When Sn2CoO2F3 (space group P21/c, No. 14) is calculated with r2SCAN+U+rVV10, the mass density is 5.48 g cm⁻³ and the decomposition energy ΔEd (compound minus competing phases) is 41 meV atom⁻¹.